HSE06 predicts that the H–Ga complex (H_i–Ga_Sn) in cassiterite (tin dioxide) (charge +1, spin 1/2, about C1 symmetry, nucleus: H with 1 O at 0.98 Å, part of the defect, 2.45 Å from the atom with the most spin) has a principal ¹H hyperfine value (smallest in size) of -3.47 MHz, a principal ¹H hyperfine value (middle in size) of -5.79 MHz and a principal ¹H hyperfine value (largest in size) of 9.96 MHz.